AlInSc2N4 in C2/m | GGA-PBE (remark: without LO-TO splitting) | top optical phonon: 640 cm-1
TiSiO4 (titanium orthosilicate) in Cmmm | SevenNet-0 (machine-learned potential) (remark: without LO-TO splitting) | top optical phonon: 843 cm-1